{"compound": "CGe7Si4Sn4", "space_group": "Cm, no. 8", "method": "GGA-PBEsol", "shear modulus (Hill average) [GPa]": 41.07, "Young's modulus (Hill average) [GPa]": 102.8, "Poisson's ratio (Hill average)": 0.251, "Vickers hardness (empirical estimate) [GPa]": 6.202}
{"compound": "AlFeMn7Ta3", "space_group": "P3m1, no. 156", "system": "neutral Ta vacancy (next to 3 Al, 3 Fe, 9 Mn and 1 Ta), supercell of 36 atoms", "method": "r²SCAN", "density of states within about 0.4 eV of the Fermi level [states/eV per atom]": 0.916, "spin polarisation near the Fermi level [%]": 15.07, "net spin moment of the cell [μB]": 37.45, "largest spin moment on one atom [μB]": 2.143}
{"compound": "BaPdZn2", "space_group": "R3m, no. 160", "system": "substitutional Hg impurity at the Zn site (site 2 of 2), 1/16 substitution", "method": "AM05", "density of states within about 0.4 eV of the Fermi level [states/eV per atom]": 0.540}
{"compound": "BrHSTl2", "space_group": "P21/m, no. 11", "method": "r²SCAN", "formation energy [eV/atom]": -0.62}
{"compound": "WNi4", "space_group": "I4/m", "method": "r²SCAN+rVV10", "density of states within about 0.4 eV of the Fermi level [states/eV per atom]": 0.955}
{"compound": "CdHg4Se3Te2", "space_group": "Imm2", "system": "(100) surface, 8.9 Å film", "method": "BLYP", "remark": "doubtful: it includes the strain energy of another functional's geometry", "surface energy [J/m2]": 0.04}
{"compound": "CuLi2O4Rh", "space_group": "P2/m, no. 10", "method": "GGA-PBEsol", "density of states within about 0.4 eV of the Fermi level [states/eV per atom]": 0.465, "spin polarisation near the Fermi level [%]": -2.34, "largest spin moment on one atom [μB]": 0.327}
{"compound": "AgLa2NiZn", "space_group": "P21/m, no. 11", "system": "(001) surface plane, thickness t = 13.8 Å", "method": "r²SCAN", "density of states within about 0.2 eV of the Fermi level [states/eV per atom]": 0.744}
{"compound": "Ge4TaZr5", "space_group": "P4/m, no. 83", "system": "neutral Zr vacancy (6-fold site), 30-atom simulation cell, with respect to the elemental phases", "method": "HSE", "remark": "doubtful: it includes the strain energy of another functional's geometry", "formation energy [eV]": 4.14}
{"compound": "Ge6SnSe8", "system": "neutral Se vacancy (next to 2 Ge and 1 Sn) in a sheet, 30-atom cell, from the pure elements", "method": "PET-OMat-S+D3(BJ) (machine-learned potential)", "formation energy [eV]": 1.30}
{"compound": "HInKSb", "space_group": "R3m, no. 160", "system": "neutral K vacancy, 52-atom simulation cell, with respect to the elemental phases", "method": "r²SCAN+D4", "remark": "doubtful: it includes the strain energy of another functional's geometry", "formation energy [eV]": 2.39}
{"compound": "N4TaZr4", "space_group": "I4/m, no. 87", "system": "(001) surface plane, thickness t = 9.2 Å", "method": "HISS", "remark": "doubtful: it includes the strain energy of another functional's geometry", "surface energy [J/m2]": 1.77}